We ran PBEsol on HSE06 geometries on Be on C's site next to O on C's site in C (Fd-3m) (charge +1, spin 1/2, about Cs symmetry, nucleus: C with 4 C at 1.53 to 1.55 Å, 4.02 Å from the atom with the most spin, mean of 2 alike) and found that its ¹³C Fermi contact term a is 5.18 MHz, its axial component b of the carbon-13 hyperfine tensor (A∥ = a + 2b) is 3.38 MHz and its integrated spin magnetization in the atom's Voronoi volume is 0.023 electrons.

We ran DD-PBE0 on HSE06 geometries on a Be–As defect pair (Be_Si–As_Si) in 4H-silicon carbide (4H polytype, charge 0, spin 1/2, on the hexagonal site of Si and the quasi-cubic site of Si, about C1 symmetry, nucleus: C with 1 Be at 1.82 Å and 3 Si at 1.84 to 1.86 Å, 3.2 Å from the atom with the most spin) and found that its ¹³C Fermi contact term a is 9.87 MHz, its axial component b of the carbon-13 hyperfine tensor (A∥ = a + 2b) is 6.35 MHz and its integrated spin magnetization in the atom's Voronoi volume is 0.057 electrons.